{"compound": "C4H18N2O9P2", "space_group": "P-1, triclinic", "method": "r2SCAN+rVV10 shifted to the HSE06 gap", "static index of refraction (electronic only)": 1.54, "high-frequency dielectric constant ε_∞": 2.36, "index of refraction n for 589 nm light": 1.55, "optical anisotropy Δn in the long-wavelength limit": 0.030, "birefringence (λ = 589 nm)": 0.031, "Abbe no.": 85}
{"compound": "Zr2Ni2GaBi", "space_group": "I-42d, tetragonal", "method": "r2SCAN shifted to the HSE06 gap", "static index of refraction (electronic only)": 4.60, "high-frequency dielectric constant ε_∞": 21.1, "index of refraction n for 589 nm light": 4.63, "optical anisotropy Δn in the long-wavelength limit": 0.010, "birefringence (λ = 589 nm)": 0.319, "threshold energy for direct absorption of 1 per micrometer [eV]": 0.90}
{"compound": "RbBaTaO4", "space_group": "P2_1/m, monoclinic", "method": "r2SCAN+rVV10 shifted to the HSE06 gap", "static index of refraction (electronic only)": 1.63, "high-frequency dielectric constant ε_∞": 2.65, "index of refraction n for 589 nm light": 1.65, "optical anisotropy Δn in the long-wavelength limit": 0.041, "birefringence (λ = 589 nm)": 0.044, "Abbe no.": 45}
{"compound": "AgB4O6F", "space_group": "C2, monoclinic", "method": "r2SCAN shifted to the HSE06 gap", "static index of refraction (electronic only)": 1.56, "high-frequency dielectric constant ε_∞": 2.44, "index of refraction n for 589 nm light": 1.57, "optical anisotropy Δn in the long-wavelength limit": 0.099, "birefringence (λ = 589 nm)": 0.103, "Abbe no.": 75}
{"compound": "CsSbTeO6", "space_group": "P312, trigonal", "method": "r2SCAN shifted to the HSE06 gap", "static index of refraction (electronic only)": 1.71, "high-frequency dielectric constant ε_∞": 2.94, "index of refraction n for 589 nm light": 1.74, "optical anisotropy Δn in the long-wavelength limit": 0.044, "birefringence (λ = 589 nm)": 0.047, "Abbe no.": 42}
{"compound": "CsSb2F7", "space_group": "C2/c, monoclinic", "method": "r2SCAN shifted to the HSE06 gap", "static index of refraction (electronic only)": 1.61, "high-frequency dielectric constant ε_∞": 2.59, "index of refraction n for 589 nm light": 1.63, "optical anisotropy Δn in the long-wavelength limit": 0.081, "birefringence (λ = 589 nm)": 0.089, "Abbe no.": 39}
{"compound": "K2Al2Sb3", "space_group": "P2_1/c, monoclinic", "method": "r2SCAN+rVV10 shifted to the HSE06 gap", "static index of refraction (electronic only)": 2.93, "high-frequency dielectric constant ε_∞": 8.57, "index of refraction n for 589 nm light": 3.45, "optical anisotropy Δn in the long-wavelength limit": 0.327, "birefringence (λ = 589 nm)": 0.592, "threshold energy for direct absorption of 1 per micrometer [eV]": 1.76}
{"compound": "KCo2Cr3S8", "space_group": "C2/m, monoclinic", "method": "r2SCAN shifted to the HSE06 gap", "static index of refraction (electronic only)": 3.20, "high-frequency dielectric constant ε_∞": 10.2, "index of refraction n for 589 nm light": 4.59, "optical anisotropy Δn in the long-wavelength limit": 0.312, "birefringence (λ = 589 nm)": 1.545, "threshold energy for direct absorption of 1 per micrometer [eV]": 1.99}
{"compound": "YMnInS3", "space_group": "Cmcm, orthorhombic", "method": "r2SCAN shifted to the HSE06 gap", "static index of refraction (electronic only)": 2.57, "high-frequency dielectric constant ε_∞": 6.58, "index of refraction n for 589 nm light": 2.81, "optical anisotropy Δn in the long-wavelength limit": 0.084, "birefringence (λ = 589 nm)": 0.109, "threshold energy for direct absorption of 1 per micrometer [eV]": 2.65}
{"compound": "Na3PaO4", "space_group": "Fmmm", "method": "r2SCAN shifted to the HSE06 gap", "static index of refraction (electronic only)": 1.77, "high-frequency dielectric constant ε_∞": 3.15, "index of refraction n for 589 nm light": 1.80, "optical anisotropy Δn in the long-wavelength limit": 0.112, "birefringence (λ = 589 nm)": 0.116, "Abbe no.": 43}
{"compound": "Ac2ReO5", "space_group": "I4/m, tetragonal", "method": "r2SCAN shifted to the HSE06 gap", "static index of refraction (electronic only)": 2.22, "high-frequency dielectric constant ε_∞": 4.95, "index of refraction n for 589 nm light": 2.36, "optical anisotropy Δn in the long-wavelength limit": 0.152, "birefringence (λ = 589 nm)": 0.163, "threshold energy for direct absorption of 1 per micrometer [eV]": 2.26}
{"compound": "RbLiGeBr4", "space_group": "P2_1/m, monoclinic", "method": "r2SCAN+rVV10 shifted to the HSE06 gap", "static index of refraction (electronic only)": 1.92, "high-frequency dielectric constant ε_∞": 3.69, "index of refraction n for 589 nm light": 1.99, "optical anisotropy Δn in the long-wavelength limit": 0.096, "birefringence (λ = 589 nm)": 0.134, "Abbe no.": 16}
{"compound": "BiSb3S6", "space_group": "P2_1/m, monoclinic", "method": "r2SCAN+rVV10 shifted to the HSE06 gap", "static index of refraction (electronic only)": 3.39, "high-frequency dielectric constant ε_∞": 11.5, "index of refraction n for 589 nm light": 4.12, "optical anisotropy Δn in the long-wavelength limit": 0.418, "birefringence (λ = 589 nm)": 0.828, "threshold energy for direct absorption of 1 per micrometer [eV]": 1.77}
{"compound": "Ba2Co(BO3)2", "space_group": "C2/m, monoclinic", "method": "r2SCAN+U shifted to the HSE06 gap", "static index of refraction (electronic only)": 1.78, "high-frequency dielectric constant ε_∞": 3.18, "index of refraction n for 589 nm light": 1.81, "optical anisotropy Δn in the long-wavelength limit": 0.037, "birefringence (λ = 589 nm)": 0.039, "Abbe no.": 52}
{"compound": "Ca6NbO8", "space_group": "Fm-3m", "method": "r2SCAN shifted to the HSE06 gap", "static index of refraction (electronic only)": 1.89, "high-frequency dielectric constant ε_∞": 3.58, "index of refraction n for 589 nm light": 1.99, "threshold energy for direct absorption of 1 per micrometer [eV]": 2.18, "calculated absorption onset relative to the band gap [eV]": 0.88, "threshold energy for direct absorption of 10 per micrometer [eV]": 5.90}
{"compound": "Sr2As6O11", "space_group": "P1, triclinic", "method": "r2SCAN shifted to the HSE06 gap", "static index of refraction (electronic only)": 1.92, "high-frequency dielectric constant ε_∞": 3.69, "index of refraction n for 589 nm light": 1.97, "optical anisotropy Δn in the long-wavelength limit": 0.098, "birefringence (λ = 589 nm)": 0.108, "Abbe no.": 28}
{"compound": "C7H7BrN2S", "space_group": "P-1, triclinic", "method": "r2SCAN+rVV10 shifted to the HSE06 gap", "static index of refraction (electronic only)": 1.84, "high-frequency dielectric constant ε_∞": 3.40, "index of refraction n for 589 nm light": 1.90, "optical anisotropy Δn in the long-wavelength limit": 0.338, "birefringence (λ = 589 nm)": 0.385, "Abbe no.": 21}
{"compound": "Ti2NiPtGe2", "space_group": "Pm, monoclinic", "method": "r2SCAN shifted to the HSE06 gap", "static index of refraction (electronic only)": 4.27, "high-frequency dielectric constant ε_∞": 18.3, "index of refraction n for 589 nm light": 6.00, "optical anisotropy Δn in the long-wavelength limit": 0.060, "birefringence (λ = 589 nm)": 0.227, "threshold energy for direct absorption of 1 per micrometer [eV]": 1.52}
{"compound": "KCu2TeCl8", "space_group": "P-1", "method": "r2SCAN+rVV10 shifted to the HSE06 gap", "static index of refraction (electronic only)": 2.32, "high-frequency dielectric constant ε_∞": 5.40, "index of refraction n for 589 nm light": 2.03, "optical anisotropy Δn in the long-wavelength limit": 0.572, "birefringence (λ = 589 nm)": 0.281, "threshold energy for direct absorption of 1 per micrometer [eV]": 0.90}
{"compound": "NaLi2AsS4", "space_group": "Pmn2_1, orthorhombic", "method": "r2SCAN shifted to the HSE06 gap", "static index of refraction (electronic only)": 2.06, "high-frequency dielectric constant ε_∞": 4.24, "index of refraction n for 589 nm light": 2.14, "optical anisotropy Δn in the long-wavelength limit": 0.013, "birefringence (λ = 589 nm)": 0.018, "Abbe no.": 18}
{"compound": "BaMn2P2", "space_group": "I4/mmm, tetragonal", "method": "r2SCAN shifted to the HSE06 gap", "static index of refraction (electronic only)": 3.32, "high-frequency dielectric constant ε_∞": 11.0, "index of refraction n for 589 nm light": 3.69, "optical anisotropy Δn in the long-wavelength limit": 0.179, "birefringence (λ = 589 nm)": 0.150, "threshold energy for direct absorption of 1 per micrometer [eV]": 1.22}
{"compound": "CsRbSnTeS2", "space_group": "C2/m, monoclinic", "method": "r2SCAN+rVV10 shifted to the HSE06 gap", "static index of refraction (electronic only)": 2.10, "high-frequency dielectric constant ε_∞": 4.39, "index of refraction n for 589 nm light": 2.22, "optical anisotropy Δn in the long-wavelength limit": 0.274, "birefringence (λ = 589 nm)": 0.376, "threshold energy for direct absorption of 1 per micrometer [eV]": 2.82}
{"compound": "C11H14N4O7", "space_group": "P-1, triclinic", "method": "r2SCAN+rVV10 shifted to the HSE06 gap", "static index of refraction (electronic only)": 1.85, "high-frequency dielectric constant ε_∞": 3.41, "index of refraction n for 589 nm light": 1.97, "optical anisotropy Δn in the long-wavelength limit": 0.447, "birefringence (λ = 589 nm)": 0.591, "Abbe no.": 6.5}
{"compound": "PtRuO4", "space_group": "P2_1/c, monoclinic", "method": "r2SCAN shifted to the HSE06 gap", "static index of refraction (electronic only)": 3.29, "high-frequency dielectric constant ε_∞": 10.8, "index of refraction n for 589 nm light": 4.64, "optical anisotropy Δn in the long-wavelength limit": 0.206, "birefringence (λ = 589 nm)": 0.599, "threshold energy for direct absorption of 1 per micrometer [eV]": 1.90}
{"compound": "Pb2Cl3F", "space_group": "C2/m", "method": "r2SCAN shifted to the HSE06 gap + spin-orbit coupling", "static index of refraction (electronic only)": 2.03, "high-frequency dielectric constant ε_∞": 4.13, "index of refraction n for 589 nm light": 2.11, "optical anisotropy Δn in the long-wavelength limit": 0.023, "birefringence (λ = 589 nm)": 0.024, "Abbe no.": 19}
{"compound": "Ba3Y2H2O5", "space_group": "Imm2, orthorhombic", "method": "r2SCAN shifted to the HSE06 gap", "static index of refraction (electronic only)": 1.91, "high-frequency dielectric constant ε_∞": 3.63, "index of refraction n for 589 nm light": 1.95, "optical anisotropy Δn in the long-wavelength limit": 0.011, "birefringence (λ = 589 nm)": 0.013, "Abbe no.": 30}
{"compound": "selenium disulfide (SeS2)", "space_group": "P1, triclinic", "method": "r2SCAN+rVV10 shifted to the HSE06 gap", "static index of refraction (electronic only)": 2.54, "high-frequency dielectric constant ε_∞": 6.43, "index of refraction n for 589 nm light": 3.00, "optical anisotropy Δn in the long-wavelength limit": 0.460, "birefringence (λ = 589 nm)": 0.914, "threshold energy for direct absorption of 1 per micrometer [eV]": 2.19}
{"compound": "CsBaAsS4", "space_group": "Pnma", "method": "r2SCAN+rVV10 shifted to the HSE06 gap", "static index of refraction (electronic only)": 2.12, "high-frequency dielectric constant ε_∞": 4.48, "index of refraction n for 589 nm light": 2.20, "optical anisotropy Δn in the long-wavelength limit": 0.051, "birefringence (λ = 589 nm)": 0.079, "Abbe no.": 17}
{"compound": "CH9Cl2N5", "space_group": "P2_1/c, monoclinic", "method": "r2SCAN+rVV10 shifted to the HSE06 gap", "static index of refraction (electronic only)": 1.67, "high-frequency dielectric constant ε_∞": 2.78, "index of refraction n for 589 nm light": 1.69, "optical anisotropy Δn in the long-wavelength limit": 0.060, "birefringence (λ = 589 nm)": 0.062, "Abbe no.": 48}
{"compound": "indium(I) chloride (InCl)", "space_group": "Cmcm, orthorhombic", "method": "r2SCAN+rVV10 shifted to the HSE06 gap", "static index of refraction (electronic only)": 2.53, "high-frequency dielectric constant ε_∞": 6.40, "index of refraction n for 589 nm light": 2.86, "optical anisotropy Δn in the long-wavelength limit": 0.281, "birefringence (λ = 589 nm)": 0.522, "threshold energy for direct absorption of 1 per micrometer [eV]": 1.83}
{"compound": "TlFeCr2O8", "space_group": "C2/m, monoclinic", "method": "r2SCAN+U shifted to the HSE06 gap", "static index of refraction (electronic only)": 2.21, "high-frequency dielectric constant ε_∞": 4.91, "index of refraction n for 589 nm light": 2.37, "optical anisotropy Δn in the long-wavelength limit": 0.079, "birefringence (λ = 589 nm)": 0.110, "Abbe no.": 8.8}
{"compound": "Sb4S5Cl2", "space_group": "Pnma, orthorhombic", "method": "r2SCAN+rVV10 shifted to the HSE06 gap", "static index of refraction (electronic only)": 2.67, "high-frequency dielectric constant ε_∞": 7.14, "index of refraction n for 589 nm light": 2.90, "optical anisotropy Δn in the long-wavelength limit": 0.229, "birefringence (λ = 589 nm)": 0.291, "threshold energy for direct absorption of 1 per micrometer [eV]": 2.80}